Computed values

GaN (P63mc) with Sb on 6.25% of the N sites (2.7×10²¹ cm⁻³), periodic array of neutral dopants, at the undoped r2SCAN lattice, no spin-orbit coupling
functional: TASK on r2SCAN geometries
remark: not checked against measurements
doped-to-undoped conduction band velocity ratio at the filling level for one electron per dopant, corrected for supercell band folding: 0.93
conduction-band unfolding weight at the nominal Fermi energy for one electron per impurity: 51 %
antimony admixture in the conduction band at the level reached if each dopant gave one electron: 0.6 %
projected weight of the undoped conduction band on the atom to be replaced, at the level one electron per dopant would reach: 4.0 %

low-density amorphous InGaZnO₄ (5.24 g/cm³), O atom (neighbours Zn at 2.12 Å (which has 4 O), In at 2.12 Å (5 O), In at 2.16 Å (3 O), Zn at 2.27 Å (4 O); 2.98 Å from the defect) at an O vacancy holding one H (charge 0; as H on metal; the missing O was bonded to 1 In, 1 Ga and 1 Zn; nearest metals In at 1.5 Å, Ga at 1.8 Å, Zn at 2.2 Å, Zn at 3.4 Å and Zn at 3.5 Å)
functional: r²SCAN
remark: not checked against measurements; a learned potential made the glass; this form is never the stable one in HSE06
¹⁷O Fermi contact term: -55.3 MHz
smallest-magnitude ¹⁷O A-tensor principal component: -47.7 MHz
intermediate-magnitude principal value of the ¹⁷O hyperfine tensor: -48.2 MHz
¹⁷O hyperfine principal value (largest in magnitude): -69.9 MHz